DFT results

bare Cu(111) versus amorphous Al2O3 with 7.2 OH per nm², initial uptake of isopropoxodimethylaluminium after the inhibitor acetic acid (100 Pa; a layer with a one-molecule gap in each cell wherever it stays), precursor at 10 Pa by transition-state theory on rev-vdW-DF2//r²SCAN+rVV10 (no better than guessing on published processes) (remark: this method missed its lab check on sticking probabilities; first steps on ideal surfaces, not a film's selectivity; one patch of a glass that a learned potential made; the slab has a lower form; this approach missed its lab check on selectivity; uptake on Al2O3 may be too low; uptake on Cu(111) may be too low) -> log10 of the uptake rate ratio of Cu(111) to Al2O3 at 150 °C 9.4, log10 of the uptake rate ratio of Cu(111) to Al2O3 at 250 °C 8.0
low-density a-InGaZnO4 (ρ = 5.53 g/cm³), O atom (bonded to 1 In and 2 Ga; 3.32 Å from the defect) at interstitial H (charge +1; as a hydroxyl; nearest metals Zn at 2.4 Å, In at 2.6 Å, In at 2.7 Å, Ga at 2.9 Å and In at 3.4 Å) by DFT-r2SCAN (remark: such values missed their lab check; a learned potential made the glass; includes a lasting rearrangement of the glass) -> ¹⁷O quadrupolar coupling constant C_Q 5.86 MHz, asymmetry parameter of the nuclear quadrupole interaction 0.33
4H-SiC (P63mc) with Te on 2.08% of the Si sites (1.0×10²¹ cm⁻³), periodic array of neutral dopants, site beside 4 C (hexagonal), at the undoped r2SCAN lattice, site symmetry 3m, no spin-orbit coupling by HSE06 on r²SCAN geometries (remark: not checked against measurements; another form is close in energy, and other methods may prefer it) -> calculated E_g between filled and empty bands (doped supercell, sampled k-points) 0.988 eV
C2H6* → 2 CH3* on Cu(111) by optB88-vdW//rev-vdW-DF2 (remark: the same calculation in rev-vdW-DF2 missed its lab check) -> E_TS − E_IS, with the adsorbed reactant as initial state 2.86 eV, transition-state energy referenced to the vapour-phase reactant 2.59 eV